Calculated properties

MgZnW2O8 in P2 was studied in PET-OMAD-S (machine-learned potential), where its energy of mixing from ZnWO4 and MgWO4 in the P2/c structure equals -0.327 meV/atom.